At the r2SCAN level, Ca on Y's site next to Si on Y's site in cubic Y2O3 (space group Ia-3) (charge +1, C1 symmetry) shows a mean Si–O distance (defect Si to 4 O neighbours) of 1.681 Å and a total spin magnetic moment of 1 Bohr magnetons. At the HSE06 at r²SCAN's lattice level, the Si–Si complex (SiGe–SiGe) in hexagonal GeO2 (defect charge 0, C1 point symmetry) shows a d_avg(Si–O) for the second of two defect Si atoms (4 O neighbors) of 1.621 Å and a ⟨d(Si–O)⟩ over 4 O neighbors of one of the defect's two Si atoms of 1.621 Å. At the RPBE at r²SCAN's lattice level, Hf on La's site next to Si on La's site in hexagonal La2O3 (space group P-3m1) (charge +2, at a 4-fold site of O, C1 but nearly Cs symmetry) shows a mean Si–O distance (defect Si to 4 O neighbours) of 1.672 Å. At the PBEsol at r²SCAN's lattice level, the Ge–Si complex (GeZr–SiZr) in monoclinic ZrO2 (space group #14) (defect charge 0, C1 point symmetry) shows a mean Si–O distance (defect Si to 4 O neighbours) of 1.681 Å. At the PBEsol at r²SCAN's lattice level, the Si–vacancy complex (SiHf–VO) in HfZrO4 (space group #7) (C1-symmetry defect of charge +2 at a 3-fold coordinated oxygen site, polar orthorhombic structure with alternating (001) layers of hafnium and zirconium) shows a mean Si–O distance (defect Si to 4 O neighbours) of 1.697 Å.